First-principles data

compound & space group & case & functional & remark & isotropic ¹¹⁵In hyperfine coupling a [MHz] & axial ¹¹⁵In hyperfine coupling b (A∥ = a + 2b) [MHz] \\
\hline
bixbyite In$_2$O$_3$ & Ia$\bar{3}$ & pair made of an interstitial fluorine atom and a gallium substitutional on indium, charge 0, spin 1/2, on the In site with 6 O at a mean 2.18 Å, about C1 symmetry, nucleus: In with 6 O at 2.12 to 2.32 Å, 2.32 Å from the atom with the most spin & r²SCAN on HSE06 geometries & the isotropic part lacks core polarization & -53.6 & -1.99 \\